| compound | symmetry | system | functional | remark | largest local magnetic moment (spin contribution) [μB] | experiment |
|---|---|---|---|---|---|---|
| perovskite FeTiO3 | Pnma | - | MVS | not the ground state | 3.772 | FeTiO3 (R-3): ordered moment = 4 μB (for Fe, approximate, neutron diffraction) |
| tetragonal iron antimonate | I4_1md | under biaxial strain of +1.2% in the (001) plane | GGA-PBEsol | doubtful: the result may have an error that comes from the set-up or the analysis | 3.693 | - |
| tetragonal Na2NiCl5 | I4mm | - | r2SCAN meta-GGA | - | 0.862 | - |
| tetragonal Hf2FeIr2NiAl2 | P-4m2 | - | GGA-PBEsol | doubtful | 0.215 | - |
| monoclinic CoGeF4 | C2/c | at p = 3 GPa | r2SCAN+rVV10 | - | 2.661 | - |
| trigonal PbMnZnF6 | P312 | - | PBEsol+U | - | 4.664 | - |
| monoclinic MnGe7SeTe7 | Cm | - | GGA-PBEsol | - | 4.062 | - |
| VSnPtS6 | Cm | - | N12-SX | - | 0.974 | - |